B bound to the N vacancy in hexagonal TaN in P-62m was studied in PBEsol on rescaled r2SCAN geometries (remark: not checked against measurements), where its log₁₀(N_vac/N_host) for a trapped B fraction of 0.5 at T = 100 °C equals -60.0, its log₁₀(N_vac/N_host) for a trapped B fraction of 0.5 at T = 400 °C equals -33.0 and its log₁₀(N_vac/N_host) for a trapped B fraction of 0.5 at T = 800 °C equals -20.5.
Within r2SCAN, B bound to the N vacancy in tetragonal Ti2N in P4_2/mnm (remark: not checked against measurements) is found to have a log₁₀(N_vac/N_host) for a trapped B fraction of 0.5 at T = 100 °C of -26.0, a log₁₀(N_vac/N_host) for a trapped B fraction of 0.5 at T = 400 °C of -14.1 and a log₁₀(N_vac/N_host) for a trapped B fraction of 0.5 at T = 800 °C of -8.6.
Within r2SCAN+rVV10 on rescaled r2SCAN geometries, B bound to the Si vacancy in cubic CoSi2 in Fm-3m (remark: not checked against measurements; the lowest interstitial has a host atom off its site, which may take a high barrier to reach; in the undisturbed crystal it would dissolve less, bind to vacancies much more strongly and perhaps move faster) is found to have a log₁₀(N_vac/N_host) for a trapped B fraction of 0.5 at T = 100 °C of -17.8, a log₁₀(N_vac/N_host) for a trapped B fraction of 0.5 at T = 400 °C of -9.9 and a log₁₀(N_vac/N_host) for a trapped B fraction of 0.5 at T = 800 °C of -6.3.
Within r2SCAN+rVV10 on rescaled r2SCAN geometries, B bound to the Al vacancy in hexagonal Ti2AlN in P6_3/mmc (remark: not checked against measurements) is found to have a log₁₀(N_vac/N_host) for a trapped B fraction of 0.5 at T = 100 °C of -27.8, a log₁₀(N_vac/N_host) for a trapped B fraction of 0.5 at T = 400 °C of -16.3 and a log₁₀(N_vac/N_host) for a trapped B fraction of 0.5 at T = 800 °C of -11.0.
B bound to the Al vacancy in cubic ScAl in Pm-3m was studied in PBEsol on rescaled r2SCAN geometries (remark: not checked against measurements), where its log₁₀(N_vac/N_host) for a trapped B fraction of 0.5 at T = 100 °C equals -14.3, its log₁₀(N_vac/N_host) for a trapped B fraction of 0.5 at T = 400 °C equals -8.3 and its log₁₀(N_vac/N_host) for a trapped B fraction of 0.5 at T = 800 °C equals -5.6.